Calculated properties

According to PBEsol, hexagonal zinc(II) sulfide [P63mc] (uniaxially strained by +1% along [1-100]) has a computed E_g of 2.05 eV. Measurements on unstrained ZnS (phase not stated) find a band gap of 3.8 eV (298 K).

At the r2SCAN level, triclinic Ca2BrCl7 [P1] shows a computed E_g of 2.64 eV.